Simulation summary

Compound  Space group  Case  Theory  Result
Sr₂CuAsO₆  Fm3̄m, #225  neutral Oᵢ defect, periodic cell with 40 atoms  DFT (PBEsol)  maximum host-atom displacement 0.339 angstrom
TiSi  Cmmm  (010) surface, 6.3 Å film  DFT (PBE)  WF 3.56 eV